Calculated properties

Compound	Symmetry	System	Method	Remark	Result
monoclinic zirconia	P2_1/c	Sr incorporated on the Zr sublattice (Sr_Zr), charge -2, atom: Zr with 7 O at 1.95 to 2.29 Å, 4.0 Å from the defect	r2SCAN ΔSCF	such values missed their lab check, which had only other elements	ΔBE(Zr 3d) vs. defect-free bulk -0.53 eV; initial-state term of ΔEB(Zr 3d) (defective minus perfect crystal) -0.55 eV; final-state contribution to the Zr 3d core-level shift relative to the perfect crystal 0.02 eV
clean Co(0001)	-	reaction HfCl4 → HfCl3* + Cl* at a full inhibitor layer of acetylacetone (enol) (bound by Hacac → C5H7O2* + ½ H2; 2.7 per nm²), less one molecule per cell,, A = 1.47 nm², P = 10 Pa	transition-state theory on rev-vdW-DF2//r2SCAN+rVV10	not checked against measurements; from a constrained structure, not a true saddle; the product can fall back, so it assumes a further step that takes 1 s; with estimated vibrations	log10(r_net / s⁻¹) per site at 150 °C, competing reactions neglected -4.3; log10(r_net / s⁻¹) per site at 250 °C, competing reactions neglected -3.2; log10(r_net / s⁻¹) per site at 350 °C, competing reactions neglected -2.5
(001)-oriented freestanding β-Ga2O3 (C2/m) film 6 cation layers thick	-	hkl for a 12.2 × 3.0 × 5.8 Å cell, 2×1 in-plane cell, +2 H2O per face per 37 Å²	PBEsol on r2SCAN+rVV10 geometries	the same calculation in r2SCAN+rVV10 missed its lab check	surface formation energy (mean of both faces, relative to the crystal and free H2O at 0 K) -0.23 J/m^2; [E(slab + n H2O) − E(bare slab) − n E(H2O)]/n -1.918 eV
Si vacancy near the interface of pseudomorphic Si0.5Ge0.5 on Si(001)	-	3.4 Å into Si from interface 1, 4-fold Si-coordinated site	HSE	one site in one model; shallow levels aren't counted; the defect moves or rebonds away from this site	energetically favoured charge state with EF at the top of the Si0.5Ge0.5 valence band 0.00 e; charge state with the lowest formation energy for EF at the CBM of Si0.5Ge0.5 -2 e
wurtzite GaN	P63mc	As on N's site next to interstitial F, charge -1, atom: As with 4 Ga at 2.24 to 2.26 Å, part of the defect	r²SCAN	-	ground-state q_Bader(As) -0.94 e
OH-terminated amorphous HfO2 (6.7 OH nm⁻²)	-	reaction O-H* + Hf(MeCp)2Me2 → O-Hf(MeCp)2Me* + CH4 (Hf(MeCp)2Me2 = dimethylbis(methylcyclopentadienyl)hafnium) at a full inhibitor layer of butanethiol (bound by BuSH + OH* → C4H9S* + H2O; 3.3 per nm²), 1.19 nm² supercell	HSE06-D3(BJ)//r2SCAN+rVV10	not checked against measurements; a surface atom is drawn up, over an unknown barrier; an unconfirmed saddle; one patch of a glass that a learned potential made	ETS relative to the separated reactants 1.37 eV; activation barrier relative to the adsorbed state 2.21 eV; inhibitor-induced shift in transition-state energy (inhibited minus uninhibited surface, each at its best site) 1.99 eV
cubic copper (Cu)	Fm-3m	substitutional-interstitial Zn-O pair (Zn on the Cu site), 108-site supercell, pair distance 1.98 Å, no shared host neighbors, O coordinated to 5 Cu	r²SCAN	not checked against measurements	binding energy Eb (positive values indicate an attractive interaction) 0.073 eV
an isolated pair of neutral Ag and Sb atoms	-	lowest electronic state found, spin-unrestricted	scalar-relativistic r2SCAN	spin-contaminated, so the true ground state's may differ	net unpaired electron count at an internuclear distance of 0.5 Å 0.00
gas-phase dissociative ionization e⁻ + Ga(acac)3 → Ga(acac)2⁺ + acac + 2 e⁻	-	acac: acetylacetonato	B2GP-PLYP-D3(BJ)//ωB97X-D3(BJ)	not checked against measurements	reaction threshold energy from thermochemistry at 0 K 8.88 eV
cubic trimolybdenum silicide (Mo3Si)	Pm-3n	P incorporated on the Si sublattice (P_Si)	GGA-PBEsol	not checked against measurements	ΔEf relative to the most stable P site (Mo-rich limit set by E_f = 0 for a native defect) 0.00 eV; ΔEf relative to the most stable P site (Si-rich limit set by E_f = 0 for a native defect) 0.54 eV; formation energy above that of the most favorable P site, for chemical potentials at the middle of their allowed range 0.00 eV
cubic ruthenium aluminide (RuAl)	Pm-3m	off-center H on the Ru site	LAK + defect scattering theory	not checked against measurements	dilute-limit defect resistivity per at.% 7.28 μΩ cm per at.%
amorphous HfO2 on amorphous InGaZn4O7	-	O atom (bonded to 1 H at 0.97 Å, 1 Zn at 1.99 Å and 2 Hf at 2.23 to 2.75 Å; bonded to the added H; 0.1 Å into the amorphous InGaZn4O7 from the interface) at an O vacancy with added 2 H (charge +2; 0.1 Å into the amorphous InGaZn4O7 from the interface) in a stack	HSE06 ΔSCF	atoms' shifts narrowly missed their lab check; one small model of the interface; includes a wider rearrangement of the stack	ΔEB(O 1s) referenced to the average line position inside the a-InGaZn4O7 layer without the defect 1.55 eV
low-density amorphous InGaZnO4 (4.75 g/cm³)	-	In atom (bonded to 5 O at 2.09 to 2.22 Å) (the lower in coupling of 2 such), no defects, quench #2	r²SCAN	such values missed their lab check, which had only other elements; a learned potential made the glass	¹¹⁵In nuclear quadrupole coupling constant (C_Q) -119 MHz; EFG asymmetry parameter η 0.38
Si(111) with one H bonded to every outermost Si atom	-	etch step (*Si)3SiF + HF(g) + H2O(g) → (*Si)2SiF2 + *SiH + H2O(g) (HF breaking the Si-Si back bond, with H2O as the proton's relay), 1.15 nm² surface cell	RPBE//r2SCAN+rVV10	r2SCAN+rVV10 missed its lab check on barriers; a lower path may exist; other bonds change too	Ea from the adsorbed state 2.28 eV; transition state energy with respect to the separated reactants 1.93 eV; reverse barrier height referenced to the adsorbed products 1.97 eV
low quartz (silica)	-	Mg–vacancy complex (Mg_Si–Vac_O), lowest-energy configuration for each charge state	DD-r2SCAN	not checked against measurements	relaxation volume ΔV_rel of the 0 charge state 7.6 Å3; slope of the defect formation energy versus biaxial strain in the (001) plane (tensile positive) for charge state 0 -32 meV/%; dE_f/dε for uniaxial stress ∥ [100] (ε > 0 in tension, q = 0, min. over orientations) -29 meV/%; highest slope of formation energy vs. tensile strain among defect orientations, uniaxial stress along [100], charge 0 -5 meV/%
YF3 (010)	-	reaction Y* + 3 F* + C2H6(g) → Y vacancy + YF2(C2H5)(g) + HF(g) at a top Y atom (originally bonded to 8 F), 1.66 nm² surface cell	r2SCAN+rVV10	this method missed its lab check on which materials etch	ΔE_rxn per atom removed (overall reaction) 9.25 eV
an isolated pair of neutral Rh and Cd atoms	-	lowest electronic state found, head-on collision, by centre-of-mass energy	scalar-relativistic LDA	not checked against measurements	distance of closest approach at 1000 eV 0.701 Å; distance of closest approach at 3000 eV 0.504 Å
the aqueous cleavage of the Si-Ge bond of Si(GeH3)(OH)2-GeH3 (a cluster model of SiGe) by NH2O⁻	-	3 further explicit waters, etchant at 1 mol/L, associative path	PBE0-D3(BJ)/SMD//B3LYP-D4	this method missed its lab check	Gibbs free energy of the reactant complex relative to the separated reactants at 25 °C -29.8 kJ mol⁻¹; ΔG_TS1 referenced to the separate reactants (Si–O bond making and H transfer, T = 25 °C) 14.9 kJ mol⁻¹; ΔG(INT1, adduct) at 25 °C relative to separated reactants -9.9 kJ mol⁻¹; ΔG of TS2 vs. separated reactants (Si–Ge cleavage, 25 °C) -1.9 kJ mol⁻¹; Gibbs energy of the 2nd intermediate with respect to the infinitely separated reactants at 25 °C (bond ruptured, new group attached to the centre) -32.1 kJ mol⁻¹; TS3 free energy referenced to the free reactants (H transfer, 25 °C) -23.8 kJ mol⁻¹
free-standing (110) film of 8 cation layers cut from zinc blende (F-43m) ZnO	-	bare slab, Miller indices for a 4.5 × 4.5 × 4.5 Å cell	r2SCAN+rVV10	not checked against measurements	cation Bader charge averaged over cation layer 1 on both sides (layer 1 = outermost) 1.22 e; cation Bader charge averaged over cation layer 2 on both sides (layer 1 = outermost) 1.25 e; cation Bader charge averaged over cation layer 3 on both sides (layer 1 = outermost) 1.25 e; cation Bader charge averaged over cation layer 4 on both sides (layer 1 = outermost) 1.26 e
one Ga atom on free-standing monolayer 1T-TiS2 with two S vacancies, one in each face and as close as they can be	-	-	RPBE on r2SCAN+rVV10 geometries	not checked against measurements; the empty opening is metastable; assumes that the spin changes freely	activation energy for penetration of the sheet from the site where it lands 1.73 eV
decomposition of chemisorbed or physisorbed CHNH2 to surface-bound CHNH and H on Al/Sc-terminated Al3Sc(111)	-	-	rev-vdW-DF2	this method missed its lab check	energy barrier for the surface reaction from the adsorbed initial state 1.17 eV
the reaction Rh(acac)3* + O* → Rh(acac)2* + CH3C(O)2CHC(CH3)O* on Rh(111) precovered with 5.1 O per nm²	-	1.57 nm² cell, acac: acetylacetonate	optB88-vdW//rev-vdW-DF2	the same calculation in rev-vdW-DF2 missed its lab check on clean surfaces' barriers; the barrier may be too low, as DFT didn't follow the whole path; DFT didn't follow the whole path	Ea relative to separately adsorbed reactants 1.64 eV
an isolated pair of neutral Ca and Xe atoms	-	lowest electronic state found, spin-unrestricted	scalar-relativistic r2SCAN	-	⟨S²⟩ value at R = 3.25 Å 0.00; ⟨S²⟩ value at R = 3.5 Å 0.00; ⟨S²⟩ value at R = 3.75 Å 0.00; ⟨S²⟩ value at R = 4 Å 0.00; ⟨S²⟩ value at R = 4.4 Å 0.00
aqueous [TiO(C2H3O2)2(H2O)2] complex	-	distorted pentagonal bipyramidal, singlet, ligand bound by 4 carboxyl O; ligand, in any protonation state: acetate	ωB97M-V/SMD//B3LYP-D4 with no outer waters	-	HOMO energy -10.967 eV; E(LUMO) (may correspond to a diffuse state) 0.659 eV; solvation energy from a continuum solvent model -149.1 kJ mol⁻¹; electric dipole moment 12.57 D